Simulation summary

[rev-vdW-DF2] the reaction Mo((CH3)3CN)2(N(CH3)2)2* → Mo((CH3)3CN)2(N(CH3)2)* + N(CH3)2* on Mo(110) precovered with 9.1 CO per nm², 1.75 nm² cell: d(Mo–N) at the transition state for the bond being cleaved = 2.96 angstrom, imaginary frequency of the transition state (magnitude, rigid slab) = 25 1/cm, Q_ads^TS (Bader, net) = 0.45 e, ZPE difference between transition state and initial state = -0.02 eV